Calculated properties

We ran r2SCAN on orthorhombic Zn$_2$SrO$_3$ in Imm2 and found that its magnetic moment is 0.00 μB per atom.
We ran HSE06 on KNaNi2O4 in C2/m (remark: the magnetic order is undecided) and found that its magnetic moment is 0.00 μB per atom.
When orthorhombic DyCsSb$_2$Te$_5$ in Pnma is calculated with r²SCAN+rVV10 (remark: 4f moments left out), the magnetic moment is 0.00 μB per atom.
When tetragonal Be$_2$CuBS$_4$ in I$\bar{4}$ is calculated with HSE06, the magnetic moment is 0.00 μB per atom.
When Cd8Te7Se in F-43m is calculated with r²SCAN+rVV10, the magnetic moment is 0.00 μB per atom.
When tetragonal AlLi$_2$BS$_4$ in I$\bar{4}$ is calculated with r2SCAN, the magnetic moment is 0.00 μB per atom.
We ran r²SCAN+rVV10 on SbNOF6 in P-1 and found that its magnetic moment is 0.00 μB per atom.
We ran r2SCAN on orthorhombic Zn$_2$CsGeP$_3$ in Ama2 and found that its magnetic moment is 0.00 μB per atom.